DFT results

zinc blende cadmium(II) telluride, fluorine atom occupying a tellurium lattice site (F_Te) | HSE06 | distance between F and its nearest neighbor Cd in the -1 charge state 2.23 angstrom | displacement of F from the lattice site in charge state -1 1.22 angstrom
Al2O3 on As-terminated In0.5Ga0.5As(001), Al atom (bonded to 1 F at 1.70 Å and 4 O at 1.82 to 2.03 Å; bonded to the added F; 2.3 Å into the amorphous Al2O3 from the interface) at an As dangling bond (backed by one As, one Ga and one In) with added F (charge -2; at the interface) in a stack | r2SCAN ΔSCF on HSE06 geometries (remark: atoms' shifts narrowly missed their lab check; one small model of the interface; the alloy is an ordered stand-in; the passivant doesn't stay bonded at the defect; the defect has rebonded away from its first site; the frozen core made Al's shifts 12% off in test molecules) | Al 2p core-level shift relative to the same atom in the defect-free structure -1.14 eV